First-principles data

We ran r2SCAN on a Ti₈In(100) slab in I4/mmm (8.9 Å film) and found that its ⟨dNN⟩ is 2.820 Å, its distance between the top and bottom atomic planes of the slab is 7.198 Å and its shortest interatomic contact is 2.763 Å.

When Y₃InO in P6₃/mmc is calculated with HSE06, the bulk modulus is 73 GPa.

When N incorporated on the O sublattice (site 2 of 3) in GeS₂O₈ in C2/m (1 in 24) is calculated with rVV10, the substitutional energy is 4.95 eV.

We ran HSE06 on a neutral Ga monovacancy (site 1 of 3) in La₂IrAu₃Ga₄ in P4̄m2 (30-atom cell) and found that its N(E) within ~0.4 eV of EF is 0.460 states/eV per atom.